formula	symmetry	case	observed	method	remark	result
L12 PdCu3	Pm-3m	-	-	PET-OMAD-S (machine-learned potential)	without LO-TO splitting	ω_max(Γ) 244 cm-1
PtS2	P-3m1	-	-	PBE+D3(BJ)	-	Voigt–Reuss–Hill shear modulus 49.33 GPa; modulus of elasticity (Hill average) 116.7 GPa; second-order elastic constant C11 231.2 GPa; second-order elastic constant C12 65.08 GPa; second-order elastic constant C13 31.69 GPa; second-order elastic constant C33 38.73 GPa
TiO2	Fm-3m	on the lattice of ZrO2	TiO2 (TiO2(B)): band gap = 3.0 eV (n-type)	GW (G0W0 from PBE)	-	calculated energy gap 1.83 eV
YSc2N3	P-3m1	-	-	GGA-PBE	-	average volume per atom 12.6 A^3/atom